DFT results

Calculations on monoclinic VFe2NiPt (P2/c) (periodic 2/2 multilayer) with MACE-MPA-0 (machine-learned potential) yield a ΔHf of -0.19 eV atom⁻¹.

Calculations on wurtzite-derived Mg2PN3 with PET-OMat-S (machine-learned potential) yield a ΔHf of -1.00 eV atom⁻¹.

With mBEEF, we obtain for tetragonal Sr3CaCu2Sb2 (P-4m2) a calculated band-gap energy of 0.39 eV.

Calculations on VRh (Cmmm) with HSE06 yield an electronic DOS in a window of about ±0.4 eV centered on the Fermi energy of 0.298 states/eV per atom.

With OFR2, we obtain for BaPtGaGe2 (I4mm) an electronic DOS in a window of about ±0.4 eV centered on the Fermi energy of 0.347 states/eV per atom.

Calculations on orthorhombic BeCu2SiS4 (Amm2) with r2SCAN yield a me* of 0.32 mₑ.

Calculations on orthorhombic Zn3Ir3Co2 (Pmmn) (periodic 2/2 multilayer) with PBEsol (remark: doubtful) yield an electronic DOS in a window of about ±0.4 eV centered on the Fermi energy of 0.968 states/eV per atom, a spin polarisation near the Fermi level of 11.77 % and a max. atomic spin moment ms of 1.123 μ_B.

Calculations on monoclinic SrSbO2Cl (P21/m) with MACE-MPA-0 (machine-learned potential) yield a V/N of 21.7 Å3/atom.